| Compound | Space group | System | Functional | Share of the equilibrium shape on {1 1 12} [%] |
|---|---|---|---|---|
| tetragonal O12Te10Th11 | I4/mmm, tetragonal | face: (1 1 12) | r²SCAN+rVV10 | 23 |